DFT results

Calculations on Si on Cu's site in La3CuSiS7 (P63) with r2SCAN with HSE06 band edges (remark: further charges may be stable) yield a number of unpaired electrons per defect of charge +3 of 0.00, a number of unpaired electrons per defect of charge +2 of 1, a number of unpaired electrons per defect of charge +1 of 0.00 and a number of unpaired electrons per defect of charge -1 of 0.00.
With r2SCAN with HSE06 band edges, we obtain for a Zr_Y center in KBaYSi₂O₇ (P2₁/c) a (0/+1) donor level above the valence band of 5.66 eV, a (0/+1) donor level below the conduction band of 0.83 eV, a (−1/0) acceptor level above the valence band of 6.45 eV and a (−1/0) acceptor level below the conduction band of 0.04 eV.
With r2SCAN meta-GGA, we obtain for the (101) surface of MnPt4Zn3 (I4/mmm) (ending in Pt over Zn, Pt and Mn) a work function φ of 4.84 eV.
Calculations on a V_B center in Ca₅(BO₃)₃F (Cm) (Wyckoff position 2a (0.35, 0, 0.68)) with r2SCAN with HSE06 band edges yield an emission FWHM at 300 K for hole capture in charge state -2 of 0.96 eV.
Calculations on a CaVO₃(1 1 0) slab (P1̄) (terminated by O over O and Ca) with r2SCAN+U yield a computed surface bandgap Eg of 1.31 eV.
Calculations on F on Te's site in Cd4TeSe3 (R3m) with DD-RSH-CAM yield a (0/+1) donor level above the valence band of 1.30 eV and a (0/+1) donor level below the conduction band of 0.01 eV.
With r2SCAN with HSE06 band edges, we obtain for an Ag_Bi center in Ag₂BiSbSe₄ (Imma) (under the most favorable growth conditions for the defect) (remark: further charges may be stable) a midgap formation energy of -0.55 eV.
Calculations on an Al₄CO₄(0 1 0) slab (Cmc2₁) (terminated by O (out of CO) over C (out of CO) and 2 Al, from the bulk band edges) with HSE06 hybrid DFT yield an ionization energy of 8.03 eV.
With HSE06 hybrid DFT, we obtain for a Ga_Cd center in AgCd₂GaSe₄ (I4̄2m) a (0/+1) donor level above the valence band of 1.43 eV and a (0/+1) donor level below the conduction band of 0.01 eV.
Calculations on a Cr₂N(0001) slab (P3̄1m) (terminated by half a layer of N over Cr) with r2SCAN meta-GGA yield a direction-averaged surface stress (tensile positive) of -0.4 N/m.
With r2SCAN meta-GGA, we obtain for the (110) surface of RhCuGa2 (Cmme) (ending in RhCuGa2 over RhCuGa2) a specific surface energy of 1.26 J/m².
Calculations on a single phosphorus impurity atom in LaAlGe (I4₁md) with r2SCAN meta-GGA (remark: it replaces Ge; with a chemical potential of -1.18 eV for the replaced atom) yield a heat of solution ΔH_sol from the pure element of -1.47 eV.
With r2SCAN with HSE06 band edges, we obtain for magnesium-site vanadium in wurtzite-derived Mg₂SbN₃ (remark: further charges may be stable) a zero-phonon transition energy for hole capture by the q = +1 defect of 1.51 eV, a relaxation energy for hole capture in charge state +1 of 0.51 eV, an average phonon energy ⟨ħω⟩ for hole trapping at a defect of charge +1 of 74 meV, a lower-bound Huang-Rhys factor for capture of a hole by the defect with charge +1 of 6.9, a ΔEb (classical, nonradiative hole capture, q = +1) of 0.49 eV and a peak emission energy Eem for hole capture at charge +1 (if radiative) of 1.00 eV.
Calculations on Mg on Ti's site next to interstitial H in rutile TiO2 (P42/mnm) with HSE06 hybrid DFT (remark: sensitive to the host's soft mode; the host may rearrange around Mg_Ti–H_i(+1)) yield a metastable (0/+1) donor level above the valence band of 0.72 eV and a metastable (0/+1) donor level below the conduction band of 2.66 eV.
Calculations on a BaCo₂V₂O₈(1 1 2) slab (I4₁/acd) (terminated by half a layer of O over O, half a layer of Ba₂O₂, V, Co, half a layer of O and O) with r2SCAN+U yield a computed surface bandgap Eg of 2.88 eV.
With r2SCAN with HSE06 band edges, we obtain for a P_Si center in stannite-type Cu₂ZnSiS₄ a number of unpaired electrons per defect of charge +1 of 0.00, a number of unpaired electrons per defect of charge 0 of 1 and a number of unpaired electrons per defect of charge -1 of 0.00.
Calculations on N on O's site next to Zn on Ga's site in β-Ga2O3 (C2/m) with PBE0 yield a (+2/+3) triple donor level above the valence band of 1.66 eV, a (−1/0) acceptor level above the valence band of 2.56 eV and a (−2/−1) double acceptor level above the valence band of 3.53 eV.
With r2SCAN with HSE06 band edges, we obtain for a V_O center in Lu₄Hf₃O₁₂ (P1̄) (Wyckoff position 2i (0.17, 0.43, 0.57)) (remark: further charges may be stable) a (+1/+2) double donor level above the valence band of 3.80 eV, a (+1/+2) double donor level below the conduction band of 2.40 eV, a (0/+1) donor level above the valence band of 4.14 eV and a (0/+1) donor level below the conduction band of 2.06 eV.
Calculations on a F_O center in Ba₃Sc(CO₃)F₇ (Cmcm) (Wyckoff position 8g (0.1, 0.59, 0.25), chemical potential limit giving the lowest defect formation energy) with r2SCAN with HSE06 band edges (remark: further charges may be stable) yield a defect formation energy ΔHD,q (q = +1, EF = EV) of -1.70 eV, a defect formation energy ΔHD,q (q = 0, EF = EV) of 2.47 eV and a defect formation energy ΔHD,q (q = -1, EF = EV) of 6.06 eV.
With r2SCAN meta-GGA, we obtain for NiTi₃S₆ (P3̄1c) a ΔEf of -1.40 eV per atom.
With r2SCAN meta-GGA, we obtain for germanium interstitial migration in diamond-cubic C (Fd3̄m) (charge state 0, unpaired electrons: 2) (remark: If the spin changes on the way, to 0 unpaired electrons, the barrier in r2SCAN could be as low as 7.22 eV, or lower if opposite spins part; If the spin changes on the way, to 0 unpaired electrons, the barrier in HSE06 could be as low as 7.20 eV, or lower if opposite spins part) a migration barrier in all three dimensions of 7.82 eV.
With r2SCAN+rVV10, we obtain for a KAl₂Br₇(0 0 1) slab (P2₁/c) (terminated by Br (out of KBr₃) over AlBr, Br, KBr₂ (out of KBr₃) and Br, from the bulk band edges) an E_vac − E_CBM of 2.85 eV.
Calculations on MgHf₃N₄ (Pm3̄m) with r2SCAN meta-GGA yield a DOS at EF with SOC of 0.14 per eV per atom and an E_coh (SOC) of 6.69 eV per atom.
Calculations on an O_Te center in BiGeTe₃ (P3̄1m) (under the most favorable growth conditions for the defect) with r2SCAN+rVV10 with HSE06 band edges (remark: further charges may be stable) yield a defect formation energy ΔHD,q (q = 0, EF = EV) of 1.54 eV and a defect formation energy ΔHD,q (q = -2, EF = EV) of 2.65 eV.